First-principles data

According to DFT (PBEsol), a (10-10) film of Zn (about 11 Å thick, with Pb for the outermost Zn) has a DOS near EF (about ±0.2 eV) of 0.332 states/eV per atom.

According to DFT (PBEsol), a (100) thin film of NiGe (about 8 Å thick) has a DOS near EF (about ±0.2 eV) of 0.561 states/eV per atom.